{"formula": "VSi2", "sg": "P6_222", "case": "oxygen atoms inserted at random interstitial positions, concentration of 5.8 per 100 lattice sites, magnetic moments initialized parallel", "xc": "PBEsol", "remark": "the interstitials may not be on their most stable site; not fully relaxed", "approximate relative contribution of vanadium to the PDOS at EF [%]": 92, "approximate relative contribution of silicon to the PDOS at EF [%]": 7, "approximate relative contribution of oxygen to the PDOS at EF [%]": 1}
{"formula": "Ir", "sg": "Fm-3m", "case": "random substitution of iridium by molybdenum, 2.9 defects per 100 lattice sites", "xc": "r2SCAN on PBEsol geometries", "approximate relative contribution of iridium to the PDOS at EF [%]": 98, "approximate relative contribution of molybdenum to the PDOS at EF [%]": 2}
{"formula": "ScAl3", "sg": "Pm-3m", "case": "random substitution of scandium by zirconium, 5.8 defects per 100 lattice sites, i.e. 23% of the Sc sublattice", "xc": "r2SCAN on PBEsol geometries", "approximate relative contribution of scandium to the PDOS at EF [%]": 54, "approximate relative contribution of aluminum to the PDOS at EF [%]": 30, "approximate relative contribution of zirconium to the PDOS at EF [%]": 16}
{"formula": "non-crystalline Ni48Al12N40", "case": "melt-quenched, spin-polarised run started ferromagnetic", "xc": "PBEsol", "remark": "some light atoms bonded to each other; partly a metal with trapped N2 molecules; its elements have begun to separate, so it may depend on the cell's size; not fully relaxed; a learned potential made the glass", "approximate fraction of the projected DOS at the Fermi energy on Ni atoms [%]": 86, "approximate fraction of the projected DOS at the Fermi energy on Al atoms [%]": 1, "approximate fraction of the projected DOS at the Fermi energy on N atoms [%]": 13}
{"formula": "Rh", "sg": "Fm-3m", "case": "random substitution of rhodium by ruthenium, 5.8 defects per 100 lattice sites", "xc": "r2SCAN on PBEsol geometries", "approximate relative contribution of rhodium to the PDOS at EF [%]": 94, "approximate relative contribution of ruthenium to the PDOS at EF [%]": 6}
{"formula": "Ta", "sg": "Im-3m", "case": "randomly placed Zn atoms on Ta sites, 12.0 per 100 lattice sites", "xc": "r2SCAN on PBEsol geometries", "approximate relative contribution of tantalum to the PDOS at EF [%]": 98, "approximate relative contribution of zinc to the PDOS at EF [%]": 2}
{"formula": "non-crystalline Co35Mo65", "case": "melt-quenched, spin-polarised run started ferromagnetic", "xc": "PBEsol", "remark": "a learned potential made the glass", "approximate fraction of the projected DOS at the Fermi energy on Co atoms [%]": 46, "approximate fraction of the projected DOS at the Fermi energy on Mo atoms [%]": 54}
{"formula": "NiSi", "sg": "Pnma", "case": "random substitution of nickel by cobalt, 3.1 defects per 100 lattice sites, i.e. 6% of the Ni sublattice", "xc": "r2SCAN on PBEsol geometries", "approximate relative contribution of nickel to the PDOS at EF [%]": 74, "approximate relative contribution of silicon to the PDOS at EF [%]": 18, "approximate relative contribution of cobalt to the PDOS at EF [%]": 8}